Calculated properties

Calculations on CuAgBa2As2 in P-6m2 with DFT (r2SCAN) yield a volume of 27 Å³ per atom.
With DFT (r2SCAN), we obtain for sodium disulfide in P-1 a static permittivity of 6.